Simulation summary

Q: What does HSE06 on r2SCAN+rVV10 geometries give for a free-standing (001) film of 6 cation layers cut from tetragonal (P42/nmc) Hf0.5Zr0.5O2 (indexed on a 3.6 × 3.6 × 5.2 Å cell, Hf and Zr in alternate planes, bare) (remark: not checked against measurements; it may have no barrier to the lower form; only metastable)?
A: The specific surface energy (mean of both faces) is 1.30 J/m2, the ΔE vs. bulk monoclinic (P21/c) is 470.5 meV per cation and the size of the vacuum-level shift from one face to the other is 0.00 eV.

Q: What does r2SCAN on r2SCAN+rVV10 geometries give for an unsupported (101) nanosheet comprising 8 cationic layers of orthorhombic Pbcn-HfO2 (reference cell for hkl: 4.9 × 5.7 × 5.2 Å, adsorbate loading per face: 2 H2O per 41 Å²) (remark: the same calculation in r2SCAN+rVV10 missed its lab check)?
A: The specific surface energy (mean of both faces, relative to the crystal and free H2O at 0 K) is 0.33 J/m2.